DFT results

La₂Y₂Sc₃AlO₁₂ (space group P-4) | GGA-PBEsol (remark: doubtful) | directionally averaged hole effective mass (harmonic mean): 1.003 m₀
FeB-type HfSi (space group Pnma), neutral Si vacancy, 32-atom cell, Si-rich | SevenNet-0 (machine-learned potential) | formation enthalpy: 2.08 eV